Computed values

When Ti4InGa (C2/m) is calculated with PBEsol, the bulk modulus B0 is 121 GPa.

When CrNiIrPt (Pmmm) is calculated with PET-OMat-S (machine-learned potential), the bulk modulus B0 is 220 GPa.

We ran SevenNet-l3i5 (machine-learned potential) on Hf2CuC (P63/mmc) and found that its bulk modulus B0 is 128 GPa.

When CaCuAs (P63/mmc) is calculated with PET-OMAD-S (machine-learned potential), the bulk modulus B0 is 67 GPa.

When Cs2AuBr (Fm-3m) is calculated with vdW-DF3-opt2, the bulk modulus B0 is 16 GPa.

We ran PET-MAD-S 1.6+D3(BJ) (machine-learned potential) on PbCd4TeSe4 (Cm) and found that its bulk modulus B0 is 27 GPa.

When Pb2SiGe3 (P3m1) is calculated with HSE03, the bulk modulus B0 is 50 GPa.

We ran PBEsol on In5Al3P8 (R3m) and found that its bulk modulus B0 is 73 GPa.

When BaScAu2 (P4/mmm) is calculated with PBEsol, the bulk modulus B0 is 66 GPa.

We ran PBEsol on Zn3Ge5 (R-3m) and found that its bulk modulus B0 is 73 GPa.

We ran PBEsol on MgCdZnTe3 (P63mc) and found that its bulk modulus B0 is 41 GPa.

When Li2BaO2 (P-3m1) is calculated with MACE-MPA-0 (machine-learned potential), the bulk modulus B0 is 63 GPa.